When conduction electrons in CaGa2Mg2N4 in Cm, monoclinic is calculated with HSE06 + SOC, the Seebeck coefficient at 900 K and a carrier concentration of 1e+18 cm⁻³ is -451 μV/K, the Seebeck coefficient at 900 K and a carrier concentration of 1e+19 cm⁻³ is -257 μV/K and the Seebeck coefficient at 900 K and a carrier concentration of 1e+20 cm⁻³ is -98 μV/K.

When Ni2O7S in Pmn2_1, orthorhombic is calculated with r2SCAN+U (remark: without LO-TO splitting), the highest-frequency Γ mode without LO–TO splitting is 1195 1/cm.

When hole-type charge carriers in AgAl2CuTe4 in I-4, tetragonal is calculated with r2SCAN + SOC, the peak thermoelectric power factor per relaxation time at 300 K is 6.3 ×10¹⁰ W/(m K² s), the peak thermoelectric power factor per relaxation time at 600 K is 20 ×10¹⁰ W/(m K² s) and the peak thermoelectric power factor per relaxation time at 900 K is 36 ×10¹⁰ W/(m K² s).

We ran PBEsol + SOC on In2Ir3Ti2 in R-3m, rhombohedral and found that its resistivity ρa at T = 300 K is 26 micro-ohm cm and its c-axis resistivity at 300 K is 20 micro-ohm cm.

When α-CoNaO2 is calculated with r2SCAN+U, the √⟨u²⟩ per Cartesian component for Na at 0 K is 0.056 Å, the √⟨u²⟩ per Cartesian component for Co at 0 K is 0.032 Å and the √⟨u²⟩ per Cartesian component for O at 0 K is 0.048 Å.

When conduction electrons in gasparite-(La) (AsLaO4) is calculated with r2SCAN + SOC, the Seebeck coefficient at 300 K and a carrier concentration of 1e+18 cm⁻³ is -416 μV/K, the Seebeck coefficient at 300 K and a carrier concentration of 1e+19 cm⁻³ is -223 μV/K, the Seebeck coefficient at 300 K and a carrier concentration of 1e+20 cm⁻³ is -66 μV/K and the Seebeck coefficient at 300 K and a carrier concentration of 1e+21 cm⁻³ is 0 μV/K.

When Ge2Li7 in Cmmm, orthorhombic is calculated with r2SCAN + SOC (remark: The undoped crystal's own electrons and holes change the coefficient by 10 μV/K or more up to 10²¹ per cm³ at 300 K, up to 10²¹ at 600 K and up to 10²¹ at 900 K, and the second set's often at heavier doping and lower temperature too. Those values, of which some even have their sign reversed, hang on the overlap, and on giving electrons and holes the same relaxation time. r2SCAN can close a real gap. HSE06 gives these bands no gap), the Sc (undoped, 300 K) is -1 μV/K, the Sc (undoped, 600 K) is -2 μV/K and the Sc (undoped, 900 K) is -1 μV/K.

We ran r2SCAN meta-GGA on O3PbS in Pnma, orthorhombic and found that its maximum polar-mode LO frequency ωLO is 1011 1/cm.

When Ca6Co3O12Sc in C2, monoclinic is calculated with r2SCAN+U, the net spin moment is 0.00 μ_B/atom.

When NiO10P2V2 in P2_1/c, monoclinic is calculated with r2SCAN+U, the closest P–O contact distance is 1.52 Å, the closest V–O contact distance is 1.66 Å and the closest Ni–O contact distance is 2.04 Å.

We ran r2SCAN meta-GGA on Ag2MgS4Sn in P-42m, tetragonal (for T = 300 K) and found that its κL along a in a single 100 nm grain is 1.1 W/(m K), its single-grain lattice thermal conductivity κl (b axis, 100 nm grain) is 1.1 W/(m K) and its κL along c in a single 100 nm grain is 0.62 W/(m K).

When Ca2Pb in Pnma, orthorhombic is calculated with r2SCAN meta-GGA, the average energy of the polar longitudinal-optic modes is 17 meV.